[r2SCAN ΔSCF on r2SCAN+rVV10 geometries] fluorinated wurtzite ZnO(10-10), with 11.9 F per nm², surface Zn atom (bonded to 2 F and O, and to Cl of the adsorbate; 0.1 Å below the adsorbate-free surface's top heavy atom; one of 2 alike) beside reacted SiHCl3 (split into Cl2HSi (on O) and Cl (on Zn)), coverage 0.75 per nm² (remark: its lab check passed, but had no case like this; the surface is metastable, as it has a lower form; other products may be lower): core-level Zn 2p3/2 binding-energy shift (relative to the substrate's own line) = 0.84 eV, initial-state part of the Zn 2p3/2 shift (relative to the substrate's own line) = 0.09 eV, final-state (screening) part of the Zn 2p3/2 shift (relative to the substrate's own line) = 0.75 eV